Computed values

crystal  space group  method  result
LiMgInTe3  Cc, No. 9  HSE06's gap, shifted by Allen-Heine-Cardona theory (r2SCAN) and a learned potential's expansion (of a structure that only it relaxed)  band gap at 300 K using r2SCAN phonons 2.18 eV
Sr24MoSi7O8  Pm, No. 6  r2SCANh  mass density 4.00 g/cm^3; energy above the lowest-energy combination of other phases 81 meV per atom